Formula & Method & Shortest distance across [Å] & Interface dipole [eV] \\
\hline
R-3m Bi(01-12) on Cm AlGa3N4(010) [wurtzite (11-20)] & r2SCAN+rVV10 & 2.78 & -0.505 \\
titanium digermanide (001)/arsenic triselenide (010) stack & r2SCAN+rVV10 & 2.37 & -0.536 \\